intermetallic Fe6PtNi in P4/mmm, +1.5% strain along [110], no Poisson relaxation / DFT (PBEsol) / mean nearest-neighbor separation: 2.480 Å / minimum first-shell distance around Ni: 2.456 Å / maximum first-shell Ni–neighbour separation r_max: 2.456 Å
copper scandium gallium oxide Cu2ScGaO4 in P-3m1 / DFT (PBEsol) (remark: without LO-TO splitting) / maximum zone-center phonon frequency (no LO-TO splitting): 749 cm-1
antiperovskite SnCo3C / SevenNet-l3i5 (machine-learned potential) / ΔE_f: -0.02 eV/atom
ordered CaHf0.5Zr0.5O3 in Fm-3m / MACE-MPA-0 (machine-learned potential) / ΔE_f: -3.32 eV/atom
CuReO4 (copper(I) perrhenate) in Fd-3m / PBEsol+U / cell volume per atom: 13.6 A^3/atom
InF3 (indium(III) fluoride) in R-3c, geometry optimized from trigonal R32 / vdW-DF-C09 / theoretical band-gap energy: 3.76 eV; vs observed: band gap 8.2 eV
hcp yttrium, +2.4% equibiaxial strain in (0001), other strain components zero / PET-OMat-S (machine-learned potential) / lowest optical phonon frequency at Γ (imaginary shown as negative): 83.20 cm-1
titanium tungsten oxide TiWO5 in I4mm / r2SCAN meta-GGA (remark: doubtful) / directionally averaged hole effective mass (harmonic mean): 1.448 m_0